Relaxed structures from a DFT study of Si on In's site at the perfect screw dislocation in InP (F-43m)

They can include metastable forms and reference structures, such as a clean host or a free molecule. Learned potentials proposed many of the starting structures, and made any amorphous part.

The defect in the dipole's cell (In287P288Si, charge +1), relaxed in r2SCAN:
576
Lattice="22.1075 -20.4519 2.0873 21.4886 20.4519 -2.0897 0 0 16.707" pbc="T T T"
In 31.321 10.637 -1.022
P 14.398 9.722 -0.795
P 28.897 9.833 -0.791
In 14.391 7.166 -0.704
P 26.508 6.383 -0.578
P 21.65 9.805 -0.566
In 16.805 10.59 -0.635
In 24.062 10.668 -0.608
P 16.804 13.147 -0.602
In 26.463 14.105 -0.636
P 19.251 6.377 -0.542
In 21.655 7.25 -0.519
P 24.054 13.226 -0.537
In 19.209 14.021 -0.508
In 19.279 3.827 -0.384
P 19.186 16.575 -0.344
In 21.586 17.458 -0.323
In 42.371 0.415 0.028
P 21.495 20.004 -0.023
P 28.793 -0.338 0.104
In 6.023 0.496 0.106
In 31.245 0.56 0.202
P 26.747 -3.806 0.397
In 14.702 -3.074 0.412
P 5.918 3.036 0.415
In 37.414 3.751 0.449
In 29.137 -2.903 0.55
P 35.007 2.831 0.635
P 12.351 -4.048 0.738
In 8.326 3.849 0.678
In 12.286 -6.567 0.818
P 8.329 6.418 0.783
P 31.625 -7.2 0.857
In 32.536 7.202 0.922
P 10.747 9.784 1.017
P 32.541 9.767 1.029
In 10.745 7.216 1.13
P 9.839 -7.257 1.184
In 34.028 -6.369 1.237
P 33.986 -3.772 1.337
In 30.124 3.897 1.332
P 30.09 6.436 1.255
In 13.172 10.588 1.251
In 27.694 10.694 1.327
P 13.231 2.892 1.379
P 15.615 6.339 1.421
P 27.698 13.256 1.415
P 11.155 -0.614 1.521
In 18.023 7.204 1.531
In 25.285 7.266 1.496
P 18.019 9.761 1.469
P 25.284 9.822 1.468
In 20.427 10.632 1.524
In 15.582 14 1.471
P 4.945 -3.788 1.645
In 36.431 -3.03 1.639
In 7.343 -2.879 1.564
In 15.627 3.781 1.582
P 22.874 6.408 1.576
P 20.417 13.188 1.579
In 22.826 14.058 1.571
P 27.733 2.777 1.669
P 20.493 2.968 1.736
In 22.883 3.859 1.732
P 22.792 16.611 1.748
Si 27.719 0.467 1.943
P 36.236 -0.485 1.982
P 25.575 -0.317 2.042
In 13.464 0.384 2.004
P 18.216 -0.465 2.11
In 20.604 0.426 2.057
In 38.683 0.385 2.092
In 2.385 0.454 2.083
P 7.239 -0.357 2.172
P 20.806 -17.488 2.405
In 23.208 -16.601 2.412
P 23.143 -3.789 2.387
In 18.286 -3.015 2.384
In 25.554 -2.918 2.437
P 15.888 -3.895 2.525
P 38.646 2.923 2.504
In 4.718 3.876 2.521
P 23.182 -14.045 2.564
In 18.332 -13.256 2.605
In 25.589 -13.176 2.644
In 20.742 -9.812 2.613
P 20.745 -7.247 2.557
In 23.152 -6.361 2.565
P 15.919 -14.135 2.71
P 18.333 -10.693 2.667
P 25.589 -10.613 2.671
P 28.004 -7.176 2.721
In 15.892 -6.451 2.665
P 30.467 -3.741 2.706
In 11.039 -3.021 2.697
In 27.997 -9.741 2.814
P 9.553 3.125 2.839
In 33.797 3.781 2.832
In 13.478 -9.868 2.885
P 13.487 -7.311 2.921
In 30.424 -6.33 2.91
P 33.783 6.344 2.954
In 9.487 0.588 3.088
In 31.261 0.609 3.114
In 31.329 10.661 3.155
P 35.284 -7.305 3.301
In 8.628 -6.335 3.316
P 11.982 6.351 3.271
P 31.36 3.129 3.403
In 11.988 3.778 3.391
In 28.905 7.276 3.387
P 14.38 9.764 3.387
P 28.908 9.834 3.39
P 8.666 -3.761 3.515
In 32.846 -3.011 3.53
In 14.392 7.2 3.477
In 16.797 10.606 3.542
In 26.461 14.094 3.533
P 19.242 6.358 3.636
P 26.512 6.372 3.555
P 21.647 9.793 3.61
In 24.058 10.658 3.567
P 16.788 13.166 3.574
P 24.053 13.215 3.637
P 37.677 -3.895 3.699
P 16.854 2.92 3.718
In 26.518 3.812 3.718
In 21.646 7.238 3.658
In 19.198 14.033 3.672
In 3.704 -2.953 3.779
In 40.079 -3.018 3.839
P 28.887 -0.264 3.814
P 24.107 3.005 3.831
In 19.258 3.803 3.798
P 19.165 16.588 3.838
In 21.569 17.468 3.861
P 39.992 -0.469 4.112
P 21.864 -0.438 4.132
In 16.904 0.383 4.135
In 24.241 0.474 4.124
P 14.466 -0.486 4.249
P 3.535 -0.418 4.163
In 35.225 0.385 4.222
In 42.387 0.417 4.164
In 5.908 0.454 4.248
P 21.459 20.015 4.165
P 24.425 -17.452 4.481
In 19.57 -16.651 4.514
P 19.51 -3.867 4.478
In 21.906 -2.983 4.457
In 19.525 -6.423 4.642
P 26.723 -3.78 4.586
In 14.636 -3.032 4.586
In 29.099 -2.88 4.615
P 5.943 3.018 4.595
In 37.428 3.778 4.646
P 19.551 -14.092 4.677
P 26.802 -14.02 4.738
In 21.96 -13.211 4.657
P 21.955 -10.65 4.703
In 24.365 -9.778 4.744
P 17.121 -7.298 4.736
P 24.359 -7.212 4.674
P 32.895 -0.606 4.706
In 14.714 -13.278 4.834
In 17.122 -9.855 4.768
In 26.77 -6.354 4.777
P 35.025 2.892 4.849
In 29.209 -13.17 4.925
P 14.716 -10.726 4.927
P 29.208 -10.612 4.919
P 12.196 -3.779 4.886
In 8.326 3.964 4.9
P 31.634 -7.243 5.038
In 12.231 -6.373 4.986
P 8.315 6.498 4.974
In 32.55 7.219 5.092
In 31.628 -9.806 5.153
P 10.749 9.796 5.2
P 32.55 9.781 5.199
In 10.752 7.231 5.308
P 9.833 -7.223 5.364
In 34.083 -6.563 5.403
P 30.132 6.422 5.446
P 34.142 -4.043 5.489
In 13.171 10.597 5.469
In 27.683 10.694 5.497
P 13.213 2.83 5.59
In 30.136 3.864 5.562
P 15.608 6.316 5.592
P 18.017 9.756 5.638
P 25.282 9.802 5.634
P 27.68 13.248 5.594
In 7.366 -2.924 5.714
P 22.875 6.401 5.747
In 18.016 7.195 5.706
In 25.291 7.24 5.655
In 20.426 10.631 5.697
P 20.422 13.189 5.748
In 15.58 13.992 5.668
In 22.833 14.063 5.741
P 4.954 -3.805 5.814
In 36.497 -3.075 5.814
P 27.729 3.04 5.829
In 15.613 3.751 5.768
P 20.498 2.963 5.906
In 22.891 3.852 5.909
P 22.806 16.619 5.913
In 9.463 0.552 6.041
In 27.791 0.506 6.061
P 18.221 -0.476 6.197
P 36.547 -0.533 6.171
P 25.414 -0.405 6.235
In 20.609 0.418 6.178
P 7.123 -0.417 6.299
In 38.888 0.399 6.267
In 2.367 0.453 6.296
In 13.359 0.347 6.435
In 18.274 -3.021 6.539
P 20.802 -17.49 6.574
In 23.204 -16.607 6.581
P 23.112 -3.829 6.578
In 25.506 -2.941 6.647
P 23.182 -14.05 6.736
P 20.733 -7.259 6.741
P 15.878 -3.906 6.654
P 38.683 2.926 6.677
In 4.713 3.875 6.672
In 18.336 -13.249 6.784
In 25.589 -13.176 6.82
P 25.582 -10.617 6.844
In 20.739 -9.818 6.794
In 15.892 -6.46 6.822
In 23.139 -6.387 6.751
P 30.397 -3.768 6.819
P 15.926 -14.116 6.902
P 18.331 -10.689 6.851
P 27.988 -7.201 6.892
In 13.483 -9.862 7.02
In 27.995 -9.764 6.985
P 13.48 -7.305 7.016
P 32.932 -0.604 6.97
P 9.543 2.988 6.969
In 33.745 3.787 7.037
In 30.397 -6.34 7.059
In 11.044 -3.128 7.128
P 33.77 6.352 7.137
In 31.324 10.646 7.332
In 32.832 -3.12 7.445
P 11.967 6.345 7.445
In 8.607 -6.355 7.507
In 11.94 3.777 7.545
In 28.897 7.301 7.537
P 35.272 -7.297 7.56
P 11.156 -0.612 7.612
P 31.348 2.995 7.62
P 14.398 9.722 7.56
P 28.899 9.849 7.559
P 8.616 -3.797 7.728
In 14.391 7.166 7.652
In 16.805 10.591 7.72
In 24.066 10.663 7.736
In 26.464 14.104 7.715
P 19.256 6.373 7.81
P 26.499 6.424 7.753
In 21.661 7.247 7.832
P 21.653 9.802 7.785
P 16.802 13.148 7.753
P 24.056 13.223 7.812
In 19.208 14.022 7.847
P 37.666 -3.906 7.923
In 3.72 -2.94 7.947
P 16.888 2.933 7.899
In 26.51 3.874 7.924
In 40.065 -3.023 8.037
P 24.11 3.002 8.01
In 19.282 3.822 7.971
P 19.184 16.575 8.011
In 21.585 17.457 8.032
In 35.15 0.35 8.144
P 28.913 -0.409 8.229
P 3.621 -0.4 8.339
P 21.777 -0.437 8.321
In 17.114 0.406 8.3
In 24.164 0.458 8.284
P 21.492 20.003 8.331
P 14.781 -0.53 8.396
P 39.982 -0.48 8.371
In 42.369 0.415 8.38
In 6.022 0.497 8.46
In 31.248 0.559 8.541
In 21.874 -2.984 8.631
P 24.416 -17.449 8.659
In 19.592 -16.635 8.694
P 19.476 -3.866 8.652
In 21.968 -13.212 8.833
In 19.506 -6.422 8.819
P 26.75 -3.803 8.763
In 14.703 -3.072 8.763
In 29.158 -2.916 8.846
P 5.917 3.037 8.769
In 37.415 3.75 8.803
P 19.561 -14.083 8.853
P 26.804 -14.017 8.915
P 21.959 -10.655 8.88
In 17.106 -9.85 8.948
In 24.367 -9.786 8.924
P 17.099 -7.29 8.916
P 24.359 -7.227 8.854
In 14.7 -13.257 9.016
In 26.766 -6.36 8.953
P 35.012 2.83 8.987
In 8.326 3.851 9.032
In 29.206 -13.145 9.135
P 14.689 -10.694 9.105
P 29.212 -10.588 9.107
P 12.352 -4.045 9.09
P 8.328 6.419 9.137
P 31.623 -7.202 9.206
In 12.288 -6.562 9.171
In 31.636 -9.776 9.332
In 32.558 7.235 9.275
P 10.742 9.792 9.375
P 32.554 9.795 9.384
P 9.841 -7.248 9.536
In 10.743 7.222 9.485
In 34.024 -6.365 9.588
P 30.119 6.503 9.61
In 13.169 10.591 9.604
P 33.983 -3.77 9.687
P 13.234 2.892 9.734
In 30.13 3.975 9.684
In 27.697 10.703 9.68
P 15.619 6.338 9.775
In 25.284 7.282 9.846
P 18.022 9.759 9.822
P 25.285 9.836 9.819
P 27.7 13.264 9.769
In 15.578 14.001 9.825
In 7.343 -2.878 9.916
P 11.16 -0.611 9.875
In 15.631 3.779 9.937
P 22.879 6.406 9.928
In 18.029 7.201 9.884
In 20.431 10.63 9.876
P 20.419 13.186 9.932
In 22.83 14.052 9.923
P 4.946 -3.788 9.997
In 36.427 -3.03 9.992
P 27.751 3.018 9.994
P 20.498 2.965 10.09
In 22.893 3.853 10.083
P 22.793 16.607 10.101
P 36.243 -0.485 10.333
In 27.708 0.458 10.315
P 25.34 -0.421 10.407
In 13.471 0.384 10.357
In 20.594 0.422 10.41
In 38.687 0.384 10.445
In 2.382 0.453 10.437
P 18.206 -0.467 10.463
P 7.24 -0.356 10.525
P 23.098 -3.841 10.74
In 18.282 -3.016 10.737
P 20.806 -17.489 10.758
In 23.207 -16.602 10.766
In 25.495 -2.957 10.796
P 23.18 -14.046 10.918
P 20.724 -7.269 10.911
In 23.128 -6.396 10.92
P 15.885 -3.893 10.878
P 38.647 2.923 10.858
In 4.718 3.876 10.875
In 18.33 -13.262 10.959
In 25.588 -13.178 10.997
P 18.325 -10.702 11.02
P 25.587 -10.616 11.025
In 20.734 -9.828 10.967
In 15.895 -6.447 11.018
P 15.919 -14.138 11.064
P 28.001 -7.179 11.074
P 30.451 -3.744 11.054
In 11.042 -3.018 11.05
In 13.489 -9.855 11.239
In 27.994 -9.741 11.167
P 9.554 3.126 11.192
In 33.792 3.774 11.184
P 13.491 -7.301 11.275
In 30.418 -6.322 11.256
P 33.786 6.341 11.305
In 9.489 0.589 11.44
In 31.27 0.593 11.495
In 31.334 10.672 11.51
P 11.982 6.353 11.624
P 35.278 -7.303 11.655
In 8.631 -6.33 11.67
P 31.355 3.125 11.741
In 11.988 3.779 11.744
In 28.907 7.3 11.741
P 14.381 9.765 11.739
P 28.911 9.855 11.748
In 14.393 7.2 11.829
P 8.668 -3.757 11.868
In 32.827 -3.017 11.877
P 26.501 6.437 11.931
In 16.798 10.606 11.894
In 24.062 10.656 11.926
P 16.788 13.165 11.926
In 26.462 14.094 11.888
P 19.247 6.356 11.991
In 21.652 7.238 12.009
P 21.65 9.793 11.964
P 24.055 13.214 11.992
In 19.199 14.032 12.024
P 37.672 -3.894 12.054
In 3.705 -2.954 12.133
P 16.859 2.919 12.075
In 26.515 3.887 12.056
In 40.074 -3.018 12.194
P 24.12 3.005 12.184
In 19.264 3.8 12.153
P 19.165 16.588 12.191
In 21.569 17.467 12.213
P 29.024 -0.348 12.433
P 39.987 -0.469 12.471
P 3.535 -0.419 12.516
P 21.813 -0.444 12.511
In 16.912 0.383 12.496
In 42.384 0.416 12.52
In 24.183 0.461 12.478
P 21.459 20.014 12.519
P 14.472 -0.484 12.606
In 35.247 0.381 12.581
In 5.908 0.454 12.601
P 24.425 -17.453 12.835
P 19.498 -3.874 12.834
In 21.892 -2.991 12.808
In 19.571 -16.652 12.869
P 26.737 -3.789 12.928
In 14.639 -3.031 12.942
P 5.943 3.018 12.948
P 19.55 -14.094 13.032
In 21.959 -13.215 13.012
P 24.356 -7.223 13.026
In 19.518 -6.429 12.997
In 29.129 -2.874 13.008
In 37.429 3.779 13
P 26.801 -14.019 13.092
P 21.953 -10.655 13.058
In 17.12 -9.858 13.123
In 24.363 -9.784 13.099
P 17.116 -7.302 13.091
In 26.763 -6.349 13.126
P 32.931 -0.611 13.059
In 14.715 -13.281 13.189
P 12.198 -3.775 13.241
P 35.028 2.889 13.2
In 29.209 -13.168 13.279
P 14.715 -10.728 13.281
P 29.206 -10.61 13.272
In 12.234 -6.369 13.342
In 8.326 3.965 13.253
P 8.315 6.499 13.327
P 31.621 -7.224 13.4
In 32.55 7.215 13.44
In 31.621 -9.791 13.51
P 10.748 9.801 13.552
P 32.55 9.778 13.552
P 9.836 -7.214 13.719
In 10.752 7.234 13.659
In 34.077 -6.562 13.758
P 34.132 -4.042 13.84
P 30.13 6.421 13.794
In 13.171 10.597 13.821
P 13.214 2.83 13.943
In 30.132 3.861 13.891
P 15.608 6.317 13.944
In 27.683 10.697 13.857
In 25.288 7.25 14.039
P 18.018 9.756 13.99
P 25.281 9.811 14.006
In 20.427 10.631 14.049
P 27.68 13.25 13.952
In 15.58 13.991 14.02
In 7.368 -2.924 14.068
In 15.613 3.751 14.121
P 22.874 6.407 14.107
In 18.017 7.196 14.056
P 20.423 13.189 14.101
In 22.833 14.062 14.096
P 4.955 -3.804 14.168
In 36.488 -3.077 14.169
P 27.723 3.045 14.166
In 22.896 3.859 14.247
P 20.504 2.965 14.267
P 22.807 16.619 14.266
In 9.464 0.551 14.393
P 36.546 -0.536 14.542
In 27.79 0.52 14.491
P 18.223 -0.475 14.57
P 25.417 -0.407 14.579
In 20.609 0.42 14.565
In 38.886 0.398 14.629
In 2.368 0.452 14.649
P 7.124 -0.417 14.652
In 13.36 0.347 14.789
P 20.802 -17.491 14.929
In 23.203 -16.608 14.936
P 23.112 -3.83 14.927
In 18.274 -3.021 14.898
P 15.879 -3.906 15.012
In 25.509 -2.947 14.972
P 38.683 2.926 15.031
In 4.713 3.875 15.026
P 23.182 -14.051 15.092
In 18.336 -13.249 15.139
In 20.739 -9.819 15.147
P 20.732 -7.26 15.095
In 23.138 -6.388 15.098
In 25.589 -13.176 15.176
P 18.33 -10.69 15.206
P 25.582 -10.617 15.201
P 27.985 -7.199 15.243
In 15.893 -6.461 15.178
P 30.383 -3.743 15.224
P 15.926 -14.116 15.257
In 27.994 -9.762 15.339
P 32.909 -0.611 15.321
P 9.543 2.987 15.321
In 13.483 -9.864 15.374
P 13.48 -7.307 15.371
In 30.388 -6.322 15.43
In 33.744 3.777 15.384
In 11.045 -3.128 15.483
P 33.762 6.341 15.488
In 32.833 -3.128 15.805
P 11.968 6.344 15.795
P 35.272 -7.297 15.912
In 8.608 -6.354 15.863
In 11.94 3.777 15.896
In 28.896 7.284 15.889
P 11.155 -0.612 15.965
P 31.333 2.974 15.953
P 8.616 -3.796 16.084
P 37.665 -3.906 16.276
In 3.721 -2.94 16.3
P 16.886 2.934 16.253
In 26.513 3.82 16.27
In 40.064 -3.024 16.39
P 24.104 3.012 16.366
In 35.133 0.347 16.504
In 24.226 0.478 16.634
P 39.984 -0.481 16.73
P 3.622 -0.401 16.692
P 21.832 -0.425 16.7
In 17.108 0.407 16.662
P 14.777 -0.532 16.755
P 24.417 -17.45 17.013
In 19.592 -16.634 17.049
P 19.489 -3.858 17.009
In 21.889 -2.975 16.983
P 19.562 -14.082 17.207
In 21.969 -13.209 17.187
P 21.959 -10.651 17.234
P 24.359 -7.222 17.206
In 19.512 -6.417 17.174
P 26.805 -14.017 17.269
In 17.106 -9.849 17.303
In 24.366 -9.782 17.279
P 17.103 -7.288 17.271
In 26.766 -6.365 17.305
In 14.695 -13.262 17.371
In 29.207 -13.145 17.489
P 14.688 -10.697 17.459
P 29.213 -10.587 17.461
In 31.637 -9.776 17.687
